Computed values

r2SCAN gives Ag5IO6 (R-3c, No. 167) a cohesive energy of 2.99 eV per atom.
r2SCAN predicts that hausmannite (Mn3O4) has a cohesive energy of 5.08 eV per atom. Measurements on Mn3O4 (I41/amd) find a cohesive energy of 3226.6 kJ/mol, or 4.7774 eV per atom (298 K).
r2SCAN+rVV10 predicts that Au2Y (I4/mmm, No. 139) has a cohesive energy of 4.90 eV per atom.
r2SCAN gives Y-124 (Ba2Cu4O8Y) a cohesive energy of 5.00 eV per atom.